Calculated properties

At the PBE+D4 level, ZnCSe3 (R-3c) (remark: doubtful: it includes the strain energy of another functional's geometry) shows a formation energy from the elements of 0.27 eV/atom.

At the PET-OMAD-S (machine-learned potential) level, Ag2Sc (I4/mmm) shows a formation energy from the elements of -0.33 eV/atom.

At the PW91 level, Ti4CN3 (P4/mmm) shows a formation energy from the elements of -1.80 eV/atom.

According to MACE-MPA-0 (machine-learned potential), rhombohedral double perovskite TaBiBa2O6 has a formation energy from the elements of -2.70 eV/atom.

At the revPBE level, WNbCN (P3m1) shows a formation energy from the elements of -0.33 eV/atom.

At the PBE level, Ti2TaB6 (R-3m) shows a formation energy from the elements of -0.96 eV/atom.

According to PBE, TiMgSe3 (R-3) has a formation energy from the elements of -1.08 eV/atom.

According to SCAN, cesium hexachlorogermanate (Fm-3m) (remark: doubtful: it includes the strain energy of another functional's geometry) has a formation energy from the elements of -1.68 eV/atom. In the lab, Cs2GeCl6 (Fm-3m) shows a formation enthalpy of -1451 kJ/mol (single crystal, 298 K).

At the r²SCAN level, TiMoC (I41md) shows a formation energy from the elements of -0.47 eV/atom.

At the r²SCAN level, titanium dioxide (Pnma) shows a formation energy from the elements of -3.30 eV/atom. When TiO2 (phase not stated) is measured, the formation enthalpy is -944.1 kJ/mol (298 K).

According to PBE, TiHfCO (P4/mmm) has a formation energy from the elements of -1.71 eV/atom.

At the PBEsol level, SnKAs (P63mc) shows a formation energy from the elements of -0.39 eV/atom.

According to PBEsol, Al2CuNi (P4/mmm) has a formation energy from the elements of -0.47 eV/atom.

According to r²SCAN, HfMoN (P3m1) has a formation energy from the elements of -0.85 eV/atom.

At the PBE+D3(BJ) level, B1 lanthanum monosulfide shows a formation energy from the elements of -2.33 eV/atom. Measurements on LaS (Fm-3m) find a formation enthalpy of -456 kJ/mol (298 K).

According to PET-MAD-S 1.6 (machine-learned potential), galena (PbS) (Fm-3m) has a formation energy from the elements of -0.71 eV/atom. Experiment gives it a formation enthalpy of -0.5203 eV/atom (298 K).